{"compound": "monoclinic MgO6Si2Zn", "space_group": "C2/c", "system": "(110) surface plane, t_film = 12.9 Å", "method": "GGA-PBEsol", "EA [eV]": 3.7}
{"compound": "CrTiHfN3", "space_group": "P3m1", "method": "GGA-PBEsol", "remark": "not the ground state; without LO-TO splitting", "top zone-centre optical mode [cm⁻¹]": 595}
{"compound": "hexagonal Ir2Ru3", "space_group": "P-6m2", "method": "GGA-PBEsol", "density of states within about 0.4 eV of the Fermi energy [states/eV per atom]": 0.879}
{"compound": "cubic F6SnSr", "space_group": "Fm-3m", "system": "(001) surface plane, t_film = 17.5 Å", "method": "DFT-LDA", "ionization potential [eV]": 9.4}
{"compound": "trigonal SbTe", "space_group": "P-3m1", "system": "palladium dopant on an antimony site (Pd_Sb) (site 2 of 3), 1/24 substitution", "method": "SevenNet-l3i5+D3(BJ) (machine-learned potential)", "substitutional energy [eV]": -0.3}
{"compound": "rhombohedral BaBi3Pd2", "space_group": "R-3m", "system": "neutral barium vacancy defect (Vac_Ba), 24-atom supercell, referenced to the pure elements", "method": "r²SCAN", "E_f [eV]": 3.7}
{"compound": "LaAuO3", "space_group": "P21/m", "system": "(100) surface, 15.3 Å film", "method": "GGA-PBEsol", "calculated minimum vertical band gap [eV]": 1.652}
{"compound": "rhombohedral Ca2LaN2", "space_group": "R-3m", "system": "neutral lanthanum vacancy defect (Vac_La), 35-site supercell", "method": "r²SCAN+D4+SOC", "remark": "doubtful: the average over energy may be far from the value at the Fermi level itself, and can even change the other way", "density of states within about 0.4 eV of the Fermi energy [states/eV per atom]": 0.211}
{"compound": "trigonal CuI", "space_group": "P-3m1", "system": "nanosheet, number of layers: 1", "method": "HISS+SOC", "electron effective mass m* [m0]": 0.34}
{"compound": "tetragonal Pd2Ti", "space_group": "I4/mmm", "system": "lithium dopant on a palladium site (Li_Pd), 1/18 substitution", "method": "DFT-LDA", "density of states within about 0.4 eV of the Fermi energy [states/eV per atom]": 0.648}
{"compound": "Ca2Bi2O7", "space_group": "Imma", "system": "Sb substituting for Bi (site 1 of 2), 1 in 8", "method": "HISS", "calculated widest band gap in the vicinity of the Fermi level [eV]": 2.600, "calculated E_LUMO − E_HOMO [eV]": 2.600}
{"compound": "MnIr4", "space_group": "I4/m", "system": "(001) surface, 7.6 Å film", "method": "BLYP", "remark": "not the ground state; doubtful: it includes the strain energy of another functional's geometry", "surface energy [J/m2]": 2.3}
{"compound": "tetragonal HfNiY", "space_group": "P4/nmm", "method": "r²SCAN", "density of states within about 0.2 eV of the Fermi energy [states/eV per atom]": 0.939}
{"compound": "tetragonal Ga5In2Sb7", "space_group": "I-4m2", "system": "aluminum dopant on a gallium site (Al_Ga) (site 2 of 3), 1/10 substitution", "method": "r²SCAN", "calculated widest band gap in the vicinity of the Fermi level [eV]": 0.240, "calculated E_LUMO − E_HOMO [eV]": 0.240}
{"compound": "monoclinic OsRuTe4", "space_group": "P2/m", "system": "neutral ruthenium vacancy defect (Vac_Ru), 24-atom supercell, referenced to the pure elements", "method": "BEEF-vdW", "remark": "doubtful: it includes the strain energy of another functional's geometry", "E_f [eV]": 1.6}
{"compound": "rhombohedral AlCdSSb", "space_group": "R3m", "system": "(11-20) surface plane, t_film = 10.6 Å", "method": "HISS", "ionization potential [eV]": 5.8}
{"compound": "Sc2Cu4AlGa5", "space_group": "Cmmm", "method": "r²SCAN+SOC", "remark": "doubtful: the cell and its end members may not have kept one structure", "enthalpy of mixing ΔH_mix from the P6/mmm end members ScCu2Al3 and ScCu2Ga3 [meV/atom]": -8.433}
{"compound": "NiO2Rb3", "system": "thin (100)-oriented layer, approximately 9 Å thick", "method": "HSE", "net magnetization [μB/atom]": 0.2}
{"compound": "rhombohedral AlBaSrZn", "space_group": "R3m", "system": "neutral strontium vacancy defect (Vac_Sr), 28-site supercell", "method": "r²SCAN", "density of states within about 0.4 eV of the Fermi energy [states/eV per atom]": 0.912}
{"compound": "AlInSc", "system": "thin (11-20)-oriented layer, approximately 14 Å thick", "method": "N12", "WF [eV]": 3.9}
{"compound": "tetragonal CoGa6Ni2Ru3", "space_group": "I4mm", "method": "PET-OMat-S (machine-learned potential)", "ΔHf [eV per atom]": -0.3}
{"compound": "monoclinic BGaRu2", "space_group": "C2/c", "method": "r²SCAN", "a-axis lattice constant [Å]": 2.952, "unit-cell edge length b [Å]": 10.75, "lattice parameter c [Å]": 5.954}
{"compound": "L12 Fe3Ge", "system": "beryllium dopant on an iron site (Be_Fe), 1/24 substitution", "method": "GGA-PBEsol", "density of states within about 0.4 eV of the Fermi energy [states/eV per atom]": 0.941, "spin polarization near the Fermi level [%]": -52.10, "max. atomic spin moment ms [μB]": 2.197}
{"compound": "tetragonal Al4N5Sc", "space_group": "I-4m2", "system": "neutral aluminum self-interstitial (Al_i), 50-atom supercell, referenced to the pure elements", "method": "GGA-PBEsol", "E_f [eV]": 5.0}
{"compound": "hexagonal Al3Ta4", "space_group": "P6/mmm", "system": "vanadium dopant on a tantalum site (8-fold site), 1/16 substitution", "method": "mBEEF", "remark": "doubtful: it includes the strain energy of another functional's geometry", "substitutional energy [eV]": 0.0}
{"compound": "tetragonal Pd2Pt3", "space_group": "I4/mmm", "system": "(110) surface plane, t_film = 5.8 Å", "method": "r²SCAN", "surface energy [J/m2]": 2.0}
{"compound": "HfMoSn2Se8", "system": "Ga substituting for Sn in a sheet, 1 in 6", "method": "HSE", "remark": "doubtful: the cells may differ in a second way, such as a distortion that only some of them made, so their differences needn't come from the stated change", "substitutional energy [eV]": -0.3}
{"compound": "β-W-type InNb3", "system": "titanium dopant on a niobium site (Ti_Nb), 1/24 substitution", "method": "HSE", "remark": "doubtful: the cells may differ in a second way, such as a distortion that only some of them made, so their differences needn't come from the stated change", "density of states within about 0.4 eV of the Fermi energy [states/eV per atom]": 0.863}
{"compound": "MgZn3Cd6S2Te8", "space_group": "P1", "method": "GGA-PBEsol", "remark": "doubtful: it relaxed to a cell whose proportions differ from the given one's by over 8%", "ΔHf [eV per atom]": -0.5}
{"compound": "Sr6S5Se", "space_group": "C2/m", "system": "(010) surface, 6.4 Å film", "method": "r²SCAN", "surface energy [J/m2]": 1.0}
{"compound": "L12 TiPt3", "space_group": "Pm-3m", "system": "Nb substituting for Ti, 1 in 8", "method": "MACE-MPA-0 (machine-learned potential)", "substitutional energy [eV]": 1.3}
{"compound": "thortveitite-type As2Mn2O7", "method": "r²SCAN+rVV10", "remark": "not the ground state; doubtful: the result may have an error that comes from the set-up or the analysis", "max. atomic spin moment ms [μB]": 4.372}